{"compound": "Ga3(SeO4)2F5", "space_group": "C2/c", "method": "a calculation of effective masses (r²SCAN on HSE06's structure, without spin-orbit coupling)", "density-of-states mass of the electrons [mₑ]": 0.53, "density-of-states mass of the holes [mₑ]": 11.01, "mean hole mass [mₑ]": 9.88, "electrons' least distance to the next band, among the states near their edge [eV]": 0.62, "electron mass in the lightest direction [mₑ]": 0.44, "electron mass in the heaviest direction [mₑ]": 0.60}
{"compound": "HgCdAsBr", "space_group": "Pmc21", "method": "r²SCAN+rVV10", "density-of-states mass of the electrons [mₑ]": 0.23, "density-of-states mass of the holes [mₑ]": 0.92, "electrons' least distance to the next band, among the states near their edge [eV]": 0.51, "electron mass in the lightest direction [mₑ]": 0.16, "electron mass in the heaviest direction [mₑ]": 0.35, "distance from the electrons' edge to the other spin's [eV]": 0.00}
{"compound": "AgCd2AlS4", "space_group": "I-42m", "method": "r²SCAN", "density-of-states mass of the electrons [mₑ]": 0.21, "density-of-states mass of the holes [mₑ]": 5.43, "electrons' least distance to the next band, among the states near their edge [eV]": 1.66, "electron mass in the lightest direction [mₑ]": 0.21, "electron mass in the heaviest direction [mₑ]": 0.22, "distance from the electrons' edge to the other spin's [eV]": 0.00}
{"compound": "HfTa6TeO20", "space_group": "P-4m2", "method": "a calculation of effective masses (r²SCAN on HSE06's structure, without spin-orbit coupling)", "density-of-states mass of the electrons [mₑ]": 0.86, "density-of-states mass of the holes [mₑ]": 1.36, "mean hole mass [mₑ]": 1.41, "electrons' least distance to the next band, among the states near their edge [eV]": 1.88, "electron mass in the lightest direction [mₑ]": 0.48, "distance from the electrons' edge to the other spin's [eV]": 0.00}